DFT results

[r2SCAN+U] CoCrO4 (space group Cmcm): calculated density = 4.07 g/cc, energy above the convex hull of competing phases = -36 meV per atom; vs measured: CoCrO4 (phase not stated): density = 4 g/cm³ (298 K)
[DFT-r2SCAN] intermetallic ZrGa2Al (space group #123): calculated density = 6.29 g/cc, cohesive energy per atom = 4.22 eV atom⁻¹, D(EF) = 0.402 per eV per atom